Simulation summary

formula & space group & method & remark & result \\
\hline
thortveitite-type Mn2P2O7 & C2/m & r2SCAN+U & has imaginary modes & phonon ω_min (imaginary modes negative) -32 cm^-1; high-frequency edge of the phonon DOS 1216 cm^-1; highest Γ-point LO phonon wavenumber 1207 cm^-1 \\
alpha-Li3BN2 & - & DFT-r2SCAN & has imaginary modes & phonon ω_min (imaginary modes negative) -93 cm^-1; high-frequency edge of the phonon DOS 1797 cm^-1; highest Γ-point LO phonon wavenumber 1797 cm^-1 \\
Ba9Sn3N2 & P-3m1 & DFT-r2SCAN & has imaginary modes & phonon ω_min (imaginary modes negative) -21 cm^-1 \\
hexagonal K3Sb & - & r2SCAN+rVV10 & has imaginary modes & phonon ω_min (imaginary modes negative) -16 cm^-1; high-frequency edge of the phonon DOS 147 cm^-1; highest Γ-point LO phonon wavenumber 147 cm^-1 \\
NbIr & P4/mmm & DFT-r2SCAN & has imaginary modes & phonon ω_min (imaginary modes negative) -46 cm^-1; high-frequency edge of the phonon DOS 270 cm^-1 \\
magnesium iron fluoride (MgFeF5) & C2/c & r2SCAN+U & has imaginary modes & phonon ω_min (imaginary modes negative) -90 cm^-1; high-frequency edge of the phonon DOS 723 cm^-1; highest Γ-point LO phonon wavenumber 723 cm^-1 \\
GeS & Cmcm & r2SCAN+rVV10 & has imaginary modes & phonon ω_min (imaginary modes negative) -156 cm^-1; high-frequency edge of the phonon DOS 341 cm^-1; highest Γ-point LO phonon wavenumber 339 cm^-1 \\
titanium telluride (TiTe2) & R-3m & r2SCAN+rVV10 & has imaginary modes & phonon ω_min (imaginary modes negative) -15 cm^-1; high-frequency edge of the phonon DOS 275 cm^-1 \\
thallium copper tantalum sulfide (TlCu2TaS4) & Ama2 & DFT-r2SCAN & has imaginary modes & phonon ω_min (imaginary modes negative) -25 cm^-1; high-frequency edge of the phonon DOS 436 cm^-1; highest Γ-point LO phonon wavenumber 435 cm^-1 \\
Sr2CaPN & P4/mmm & DFT-r2SCAN & has imaginary modes & phonon ω_min (imaginary modes negative) -81 cm^-1; high-frequency edge of the phonon DOS 483 cm^-1; highest Γ-point LO phonon wavenumber 442 cm^-1 \\
hexagonal Ge2Sb2Te5 & P-3m1 & r2SCAN+rVV10 & has imaginary modes & phonon ω_min (imaginary modes negative) -55 cm^-1; high-frequency edge of the phonon DOS 173 cm^-1 \\
barium zirconium titanium sulfide (Ba2ZrTiS6) & R-3m & DFT-r2SCAN & has imaginary modes & phonon ω_min (imaginary modes negative) -76 cm^-1 \\